1. huntite (CaMg3(CO3)4): DFT-r2SCAN formation energy -2.26 eV/atom [observed: formation enthalpy -4529.6 kJ/mol, or -2.3473 eV/atom (huntite, 298.15 K)]